Q: What does r2SCAN give for Sc2CuAl3 (P3m1)?
A: The density of states N(E) averaged over approximately EF ± 0.4 eV is 0.535 states/eV per atom.

Q: What does r2SCAN give for Zr2CuRh (Cmmm) (2/2 SL)?
A: The density of states N(E) averaged over approximately EF ± 0.4 eV is 0.778 states/eV per atom, the DOS spin polarization near EF is -6.00 % and the largest local spin magnetic moment μ_spin is 0.328 μ_B.